Simulation summary

r²SCAN predicts that P on Si's site next to Ti on Hf's site in HfSiO4 in I41/amd (charge +1, C2v symmetry, atom: the defect's P, with 4 O as neighbours) has an on-site force constant along the stiffest axis (all other atoms fixed) of 72.3 eV/Å², a middle eigenvalue of the on-site force-constant matrix with all other atoms held fixed of 58.6 eV/Å² and an on-site IFC (softest axis, other atoms fixed) of 53.9 eV/Å².
r²SCAN predicts that B on Al's site next to Si on Al's site in wurtzite AlN in P63mc (charge -1, C1 symmetry, atom: the defect's Si, with 4 N as neighbours) has an on-site force constant along the stiffest axis (all other atoms fixed) of 40.8 eV/Å², a middle eigenvalue of the on-site force-constant matrix with all other atoms held fixed of 29.6 eV/Å² and an on-site IFC (softest axis, other atoms fixed) of 28.4 eV/Å².
r²SCAN gives the point defect N_Te in zinc blende ZnTe (charge -1, Td symmetry, atom: the defect's N, with 4 Zn as neighbours) an on-site force constant along the stiffest axis (all other atoms fixed) of 12.4 eV/Å², a middle eigenvalue of the on-site force-constant matrix with all other atoms held fixed of 12.4 eV/Å² and an on-site IFC (softest axis, other atoms fixed) of 12.3 eV/Å².
r²SCAN predicts that F_O-Si_Y in cubic Y2O3 (charge +2, C1 symmetry, atom: the defect's F, with 3 Y and 2 O as neighbours) has an on-site force constant along the stiffest axis (all other atoms fixed) of 12.0 eV/Å², a middle eigenvalue of the on-site force-constant matrix with all other atoms held fixed of 6.03 eV/Å² and an on-site IFC (softest axis, other atoms fixed) of 3.26 eV/Å².
r²SCAN gives C on S's site next to Ti on Mo's site in 2H-MoS2 in P63/mmc (2H polytype, at the measured lattice, charge 0, Cs symmetry, atom: the defect's C, with 2 Mo, 1 S and 1 Ti as neighbours) an on-site force constant along the stiffest axis (all other atoms fixed) of 17.7 eV/Å², a middle eigenvalue of the on-site force-constant matrix with all other atoms held fixed of 13.4 eV/Å² and an on-site IFC (softest axis, other atoms fixed) of 8.09 eV/Å².
r²SCAN predicts that Na_Zn-S_O in wurtzite ZnO (charge +3, C1 but nearly Cs symmetry, atom: the defect's S, with 2 O, 1 Zn and 1 Na as neighbours) (remark: further local modes may be missing) has an on-site force constant along the stiffest axis (all other atoms fixed) of 29.1 eV/Å², a middle eigenvalue of the on-site force-constant matrix with all other atoms held fixed of 25.7 eV/Å² and an on-site IFC (softest axis, other atoms fixed) of 11.1 eV/Å².
r²SCAN gives B on Mg's site next to Ti on Mg's site in MgO in Fm-3m (charge +1, C1 symmetry, atom: the defect's B, with 3 O and 3 Mg as neighbours) an on-site force constant along the stiffest axis (all other atoms fixed) of 43.3 eV/Å², a middle eigenvalue of the on-site force-constant matrix with all other atoms held fixed of 40.0 eV/Å² and an on-site IFC (softest axis, other atoms fixed) of 16.6 eV/Å².
r²SCAN gives C_O-C_O in o-HfO2 in Pca21, no. 29 (charge 0, at a 4-fold site of O, C1 symmetry, atom: one of the defect's two C, with 1 C and 4 Hf as neighbours) an on-site force constant along the stiffest axis (all other atoms fixed) of 46.3 eV/Å², a middle eigenvalue of the on-site force-constant matrix with all other atoms held fixed of 24.3 eV/Å² and an on-site IFC (softest axis, other atoms fixed) of 8.16 eV/Å².